Calculated properties

With HSE06, we obtain for LiTa(BO3)2 in R-3, No. 148 a magnetization M of 0.00 μ_B/atom.
Calculations on PrIr2Si2 in P4/nmm, No. 129 with PBEsol, fully quasi-harmonic yield an average linear CTE at 300 K from full quasi-harmonic PBEsol calculations of 7.2 ppm/K.
Calculations on MgRh6P4 in P-6m2, No. 187 with r²SCAN yield a hyperbolic bandwidth of 0.00 eV, a chroma C* of 3, a L* of 73, an a* (+ red, − green) of 3, a b* of -1 and a total solar absorptance of a smooth, flat surface of 49 %.
With r2SCAN+rVV10 with independent particles and HSE06's gap, at long wavelengths, we obtain for Mg2P2Se6 in R-3, No. 148 a zero-frequency birefringence at the independent-particle level of 0.343 and a zero-frequency IPA refractive index n(0) of 2.52.